We ran LAK on N on O's site in a stack of amorphous Al2O3 between W(110) electrodes with 6.2 more O per nm² (1.2 Å from the electrode's outer plane at interface 1, at a site bonded to 1 Al + 3 W, 8.8×10¹³ per cm²) (remark: one site in one model; unstable Bader basins) and found that its Bader electrons gained by the electrode from the defect is -0.32 and its Bader charge on N is -1.81 e.